HSE06 on r2SCAN geometries predicts that a Zn atom (bonded to 4 O; 1.95 Å from the defect) at an O vacancy (charge +2; the missing O was bonded to 2 In, 1 Ga and 1 Zn; nearest metals Zn at 1.9 Å, Ga at 2.0 Å, In at 2.3 Å, In at 3.1 Å and In at 3.6 Å) in low-density non-crystalline InGaZnO$_4$ (mass density 5.24 g/cm³) (remark: such values missed their lab check; a learned potential made the glass; includes a lasting rearrangement of the glass) has a ⁶⁷Zn C_Q of 28.3 MHz.